Calculated properties

HSE06 run on AlN (aluminum nitride), Au_Al center, charge +2, spin 1, about C3v symmetry, nucleus: Al with 4 N at 1.86 to 1.89 Å, 1.89 Å from the atom with the most spin, mean of 6 alike (remark: the isotropic part lacks core polarization) finished: isotropic ²⁷Al HFCC = -5.97 MHz, ²⁷Al anisotropic hyperfine constant b (A∥ = a + 2b) = 0.82 MHz
PBEsol on HSE06 geometries run on sapphire (aluminum oxide), Hg_Al center, charge +1, spin 1, about C3 symmetry, nucleus: Al with 6 O at 1.83 to 2.03 Å, 2.82 Å from the atom with the most spin (remark: the isotropic part lacks core polarization) finished: isotropic ²⁷Al HFCC = -5.32 MHz, ²⁷Al anisotropic hyperfine constant b (A∥ = a + 2b) = 0.23 MHz